DFT results

## NiSO4 in Cmcm, neutral Ni interstitial, 36-atom cell, from the pure elements
hybrid DFT (HSE06) results
remark: not the ground state; doubtful: it includes the strain energy of another functional's geometry
formation energy: 3.25 eV

## TaSi3C4 in Amm2, orthorhombic, neutral Si-site vacancy (site 1 of 2), relative to the pure elements, supercell of 32 atoms
vdW-DF-cx results
remark: doubtful: it includes the strain energy of another functional's geometry
formation energy: 3.26 eV

## In2ZnTi9 in P4/mmm, tetragonal, neutral Zn antisite on the Ti site (site 2 of 4), relative to the pure elements, supercell of 24 atoms
PET-OMAD-S (machine-learned potential) results
formation energy: 0.10 eV

## LaB2C in R-3m, rhombohedral, neutral B antisite on the C site, relative to the pure elements, supercell of 48 atoms
r²SCAN+SOC results
remark: doubtful: it includes the strain energy of another functional's geometry
formation energy: 0.89 eV

## Sc3Si5 in P1, triclinic, neutral H in an interstitial position, Si-rich environment, 32 atoms per supercell
DFT-PBEsol results
formation energy: 0.11 eV

## AlGa5InP7 in Imm2, orthorhombic, neutral Ga-site vacancy (site 3 of 5), relative to the pure elements, supercell of 28 atoms
DFT (LDA) results
remark: doubtful: it includes the strain energy of another functional's geometry
formation energy: 4.37 eV

## Cd4HgZnS6 in P3m1, neutral Cd interstitial, 36-atom cell, from the pure elements
DFT-PBEsol results
formation energy: 1.50 eV

## Al5NiCoRu3 in P4mm, tetragonal, neutral Ru-site vacancy (next to 8 Al, 1 Co and 5 Ru), relative to the pure elements, supercell of 40 atoms
PET-OMAD-S (machine-learned potential) results
formation energy: 1.38 eV

## Al9NiMo2 in P1, triclinic, neutral Al-site vacancy (site 5 of 5), relative to the pure elements, supercell of 36 atoms
hybrid DFT (HSE06) results
remark: doubtful: it includes the strain energy of another functional's geometry
formation energy: 2.30 eV

## Ga5Mg2 in I4/mmm, tetragonal, neutral Mg antisite on the Ga site (9-fold site), Ga-rich environment, 28 atoms per supercell
PET-OMAD-S (machine-learned potential) results
formation energy: 0.36 eV

## Nb2TiC3 in C2/m, neutral Nb vacancy (site 3 of 3), 36-atom cell, from the pure elements
PET-OMat-S (machine-learned potential) results
formation energy: 5.02 eV

## La8Ge3Se5 in R-3m, rhombohedral, neutral Ge-site vacancy, relative to the pure elements, supercell of 32 atoms
PET-OMAD-S (machine-learned potential) results
formation energy: 1.67 eV